Computed values

Mg₃CdAs₈ (C222, orthorhombic); optB88-vdW (remark: doubtful: it includes the strain energy of another functional's geometry); CdAs₂–MgAs₂ mixing energy (I4122 endmembers as reference) 1.067 meV per atom